First-principles data

an O vacancy near the interface of amorphous La2O3 on amorphous HfO2, 0.4 Å into the amorphous La2O3 from interface 2, at a site bonded to 1 Hf + 3 La
functional: HSE
remark: one site in one model; the glass itself may hold the carrier; this method missed its lab check; includes rebonding
vertical level above valence band of amorphous La2O3 (charge +1 to 0): 4.64 eV
relaxation energy after the vertical transition (charge +1 to 0): 0.84 eV
vertical level above valence band of amorphous La2O3 (charge 0 to +1): 2.96 eV
relaxation energy after the vertical transition (charge 0 to +1): 0.84 eV
mass-weighted displacement ΔQ between the charge states (+1/0): 6.6 amu^½ Å